Calculations on the (11-20) surface of CaPtAl<sub>2</sub> (space group R3m) (4.3 Å thick) with DFT (LDA) (remark: doubtful) yield a density of states within about 0.2 eV of the Fermi energy of 0.566 states/eV per atom. With PBEsol+SOC, we obtain for Fe substituting for Pt (site 2 of 2) in SnPt4S10 (space group P-1) (1 in 8) a total spin magnetic moment of the cell of 1.969 Bohr magnetons, a maximum site-projected spin moment of 1.768 Bohr magnetons and a magnitude of the largest atomic orbital magnetic moment of 0.155 Bohr magnetons. With N12, we obtain for a neutral vacant molybdenum site (Va<sub>Mo</sub>) in Sc<sub>2</sub>MoGa<sub>5</sub> (space group I4mm) (32-site supercell) a density of states within about 0.4 eV of the Fermi energy of 0.459 states/eV per atom. Calculations on the (11-20) surface of BaPdO3 (space group P63mc) (8.5 Å film) with DFT-HSE06 yield a calculated direct band gap of 2.978 eV. Calculations on the (10-10) surface of Ta<sub>2</sub>RuN<sub>3</sub> (space group P-62m) (4.4 Å thick) with DFT-r2SCAN yield a calculated energy gap of 0.00 eV. Calculations on Ag<sub>2</sub>Au<sub>3</sub>Sn (space group C2) with TPSS yield a formation energy per atom of -0.09 eV atom⁻¹. Calculations on a neutral lithium interstitial defect (Li<sub>i</sub>) in Y<sub>3</sub>AlO<sub>6</sub> (space group R-3) (40-site supercell) with BLYP (remark: doubtful) yield a total spin magnetic moment of the cell of 0.001 Bohr magnetons and a maximum site-projected spin moment of 0.000 Bohr magnetons. Calculations on the (10-10) surface of SrAu<sub>4</sub>CuGa<sub>2</sub> (space group R-3m) (3.8 Å thick) with DFT-HSE06 (remark: doubtful: it includes the strain energy of another functional's geometry) yield a surface energy of 0.83 J/m2. With DFT-r2SCAN, we obtain for Nb4VTl (space group Amm2) a ρ<sub>calc</sub> of 9.674 g/cm³, a ⟨d<sub>NN</sub>⟩ of 2.738 Å, a cell parameter a of 3.411 Å, a b of 4.702 Å, a cell length c of 13.42 Å and a mean V–neighbor distance (2 nearest neighbors) of 2.672 Å. With PET-OMat-S (machine-learned potential), we obtain for the (10-10) surface of Y<sub>3</sub>PtIn<sub>5</sub> (space group P-62m) (6.4 Å thick) a surface energy of 0.88 J/m2. Calculations on NbWB (space group Cmcm) with PET-OMAD-S (machine-learned potential) yield a frequency of the lowest Γ-point optical mode (negative values denote imaginary frequencies) of 133.4 cm^-1. With DFT-HSE06, we obtain for a 2D sheet of SnMoSe<sub>3</sub>Te (space group Pm) (1 ML) (remark: doubtful) an E<sub>vac</sub> − E<sub>F</sub> of 5.60 eV. Calculations on F substituting for O (site 1 of 11) in Magnéli phase Ti6O11 (space group P-1) (1 in 22) with HISS yield a total spin magnetic moment of the cell of 5 Bohr magnetons and a maximum site-projected spin moment of 0.711 Bohr magnetons. Calculations on the (0 0 1) surface of CaCO<sub>3</sub> (space group P-1) (12.5 Å thick) with DFT-r2SCAN yield a VBM depth below vacuum of 6.28 eV. With vdW-DF-C09, we obtain for a 2D sheet of TiS<sub>2</sub>I<sub>2</sub> (space group P-1) (1 ML) a calculated energy gap of 0.71 eV. Calculations on Si substituting for C (site 4 of 7) in Hf4Zr3C7 (space group Cm) (1 in 21) with DFT-r2SCAN yield a density of states within about 0.4 eV of the Fermi energy of 0.151 states/eV per atom. Calculations on UMoN4 (space group P4/mmm) with DFT-PBEsol yield a volume per atom of 10.7 Å³/atom. Calculations on the (100) surface of Ti2Pd2In (space group P4/mbm) (7.4 Å film) with HISS yield a calculated energy gap of 0.00 eV. With DFT-PBEsol, we obtain for Fe<sub>5</sub>Ir (space group P4/mmm) (remark: without LO-TO splitting) a highest-frequency Γ mode without LO–TO splitting of 317 cm^-1. Calculations on a neutral O vacancy (next to 1 Hf, 1 Ti and 1 W) in Hf2WTiO8 (space group C2) (36-atom cell) with DFT-r2SCAN yield a density of states within about 0.4 eV of the Fermi energy of 0.228 states/eV per atom, a spin polarization near E<sub>F</sub> of 77.62 %, a total spin magnetic moment of the cell of 5.997 Bohr magnetons and a maximum site-projected spin moment of 0.956 Bohr magnetons. With DFT-r2SCAN, we obtain for the (0001) surface of TiMo<sub>4</sub> (space group R-3m) (18.1 Å thick) a ⟨d<sub>NN</sub>⟩ of 2.636 Å, a film thickness (nucleus to nucleus) of 16.75 Å and a shortest nearest-neighbor distance of 2.461 Å. Calculations on the (0 0 1) surface of Ti<sub>3</sub>MoC<sub>3</sub> (space group Cmcm) (10.7 Å thick) with BEEF-vdW (remark: doubtful: it includes the strain energy of another functional's geometry) yield a surface energy of 1.76 J/m2. Calculations on a neutral vacant barium site (Va<sub>Ba</sub>) in BaZn<sub>2</sub>Si<sub>2</sub> (space group I4/mmm) (relative to the pure elements, supercell of 25 atoms) with SevenNet-l3i5 (machine-learned potential) yield a defect formation enthalpy ΔH<sub>f</sub> of 2.33 eV. Calculations on a (100) film of Ru4Ir4Co (about 8 Å thick (on the ordered crystal's own axes)) with DFT-r2SCAN yield a density of states within about 0.2 eV of the Fermi energy of 1.145 states/eV per atom, a spin polarization near E<sub>F</sub> of -10.54 % and a maximum site-projected spin moment of 1.785 Bohr magnetons. Calculations on a neutral copper interstitial defect (Cu<sub>i</sub>) in ordered Sn<sub>0.125</sub>Ge<sub>0.875</sub>Se<sub>0.875</sub>Te<sub>0.125</sub> (space group Pm) (32-site supercell) with rVV10 yield a displacement d<sub>max</sub> of the most displaced host atom of 0.648 Å. Calculations on arsenic-site aluminum (Al<sub>As</sub>) in a sheet of SnAs (substituted fraction x = 1/18) with r²SCAN+SOC yield a calculated max. energy gap near E<sub>F</sub> of 0.988 eV and a calculated energy gap between occupied and unoccupied states of 0.988 eV. With DFT-HSE06, we obtain for a neutral vacant palladium site (Va<sub>Pd</sub>) (next to 4 La and 8 Pd) in LaZrPd<sub>6</sub> (space group P4/mmm) (32-site supercell) a density of states within about 0.4 eV of the Fermi energy of 0.162 states/eV per atom. With DFT-HSE06, we obtain for the (100) surface of Rb2AuCuTe2 (space group C2/m) (8.0 Å film) a calculated energy gap of 2.33 eV. With DFT-r2SCAN, we obtain for the (0 1 0) surface of Ru<sub>2</sub>CoNiGe<sub>4</sub> (space group Cm) (3.7 Å thick) a calculated energy gap of 0.00 eV. Calculations on a neutral Ge interstitial in MgVGe (space group P4/nmm) (24-atom cell, from the pure elements) with DFT-HSE06 (remark: doubtful: it includes the strain energy of another functional's geometry) yield a defect formation enthalpy ΔH<sub>f</sub> of 2.05 eV. With PET-OMAD-S (machine-learned potential), we obtain for a neutral vacant niobium site (Va<sub>Nb</sub>) (site 2 of 3) in Nb<sub>5</sub>W<sub>2</sub> (space group I4/mmm) (tungsten-rich, 35 atoms/cell) a defect formation enthalpy ΔH<sub>f</sub> of 3.45 eV. Calculations on the (10-11) surface of HfPt<sub>2</sub>O<sub>6</sub> (space group P-31m) (12.5 Å thick) with DFT-HSE06 yield a VBM depth below vacuum of 7.09 eV.